Simulation summary

| Crystal | Case | Theory | Remark | Quadrupole coupling C_Q of ⁷¹Ga [MHz] |
|---|---|---|---|---|
| amorphous In-Ga oxide (In:Ga = 1:5) | Ga atom (bonded to 4 O at 1.78 to 1.94 Å), defect-free, quenched sample 6 | LAK on r²SCAN geometries | such values missed their lab check; a learned potential made the glass; the sign means little, as η is near 1 | -17.2 |
| Ga2O3 in the amorphous phase | Ga atom (bonded to 4 O at 1.82 to 1.90 Å) (the lower in coupling of 2 such), no defects, quench #8 | LAK on r²SCAN geometries | such values missed their lab check; a learned potential made the glass; the sign means little, as η is near 1 | -16.4 |
| a-Ga-Zn-O (cation ratio Ga:Zn = 5:1) | Ga atom (bonded to 4 O at 1.82 to 1.90 Å), no defects, quench #8 | LAK on r²SCAN geometries | such values missed their lab check; a learned potential made the glass | 8.8 |
| a-In-Ga-O (cation ratio In:Ga = 1:2) | Ga atom (bonded to 4 O at 1.77 to 1.94 Å), no defects, quench #4 | r²SCAN with semicore states | such values missed their lab check; a learned potential made the glass | 24.3 |